Simulation summary

Task: estimate the HISS result for the Mg_Si-Hf_Si complex in beta-trisilicon tetranitride (P6_3/m) (net spin 1 μB at charge +1 and 0 μB at charge 0, in a metastable form at charge 0) (remark: such values missed their lab check).
Answer: 1D effective phonon energy ħΩ, charge +1, +1/0 CCD 61 meV, Franck–Condon relaxation energy in charge state 0 after a vertical transition from charge state +1 1.04 eV, S (q = 0, from the q = +1 geometry) 14, 1D effective phonon energy ħΩ, charge 0, +1/0 CCD 68 meV and luminescence band width at 0 K for capture of an electron by the defect with charge +1 0.67 eV

Task: estimate the RPBE on rescaled PBEsol geometries result for the (13 11 -1) surface of Rh (Fm-3m) (unreconstructed, vicinal to (110)) (remark: not checked against measurements).
Answer: workfunction 4.41 eV

Q: What does r2SCAN on r2SCAN+rVV10 geometries give for a surface O atom (bonded to H and 2 La, and to Zr of the adsorbate; level with the adsorbate-free surface's top heavy atom; one of 2 alike) beside the adsorbed product of the step O-Zr(C5H5)(NMe2)2* + H2O → O-Zr(C5H5)(NMe2)(OH)* + HNMe2 (earlier: ZrCp(NMe2)3 binds at O-H and loses NMe2 as HNMe2) on hydroxylated hexagonal La2O3(0001) (10.0 OH/nm²) (coverage 0.83 per nm²) (remark: one of several forms of this termination; the surface is metastable, as it has a lower form; the product may have lower forms)?
A: The initial-state Bader charge of O (no core hole) is -1.36 e and the CLS_max − CLS_min for O 1s over like atoms (initial state) is 0.35 eV.

Q: What does r2SCAN molecular dynamics give for the recoil ejection of Cl from the surface of p(2×2)-reconstructed Ge(100) slab (initially adsorbate-free, tilted dimers) with Cl added at a surface density of 3.1 nm⁻² (kick along the outward normal to the Cl atom, which has 1 Cl-Ge bond to the surface and is outermost, 1.28 nm² cell at 0 K, one trajectory after a recoil of 4.041 eV)?
A: The potential energy change ΔV at 13.14 fs along the trajectory is 0.97 eV, the potential energy change ΔV at 25 fs along the trajectory is 1.83 eV, the potential energy change ΔV at 42.73 fs along the trajectory is 2.61 eV, the potential energy change ΔV at 65.66 fs along the trajectory is 3.09 eV and the potential energy change ΔV at 92.35 fs along the trajectory is 3.33 eV.

Task: estimate the r2SCAN+rVV10 result for a Si dangling bond (backed by three O) near the interface of SiO2 on Si(110) (4.3 Å into the amorphous SiO2 from interface 2, total charge 0, reaction: Si• + HCl → Si-Cl + H) (remark: one path at one site in one model; not checked against measurements).
Answer: reaction energy ΔEr with non-interacting reactants and non-interacting products -0.43 eV

Task: estimate the rev-vdW-DF2 result for the reaction (CH3)2NNH2* → N(CH3)2* + NH2* on Ru(0001) precovered with 3.1 Me-amd per nm² (1.59 nm² cell, Me-amd: N,N'-dimethylacetamidinate) (remark: this method missed its lab check on clean surfaces' barriers; the barrier may be too high, as the path starts above the reactants' lowest state).
Answer: forward activation barrier from the adsorbed reactant 1.00 eV and transition-state energy relative to the gas-phase reactant 0.65 eV

Task: estimate the B2GP-PLYP-D3(BJ)//ωB97X-D3(BJ) result for the gas-phase dissociative ionization e⁻ + AsH(OiPr)2 → As(OiPr)2⁺ + H + 2 e⁻ (remark: not checked against measurements).
Answer: 0 K thermochemical limit for the reaction 9.32 eV

Q: What does RPBE give for interstitial Si in MoSi2 (I4/mmm) (remark: the same calculation in r2SCAN missed its lab check on diffusion in compounds; a lower path may exist)?
A: The migration energy Em (∥ c) is 2.42 eV.